HSEsol gives Zn2TeSe (P-4m2) (remark: doubtful: it includes the strain energy of another functional's geometry) an energy of mixing ΔE$_{mix}$ (reference states: ZnSe and ZnTe, both in space group F$\bar{4}$3m) of 24.46 meV/atom.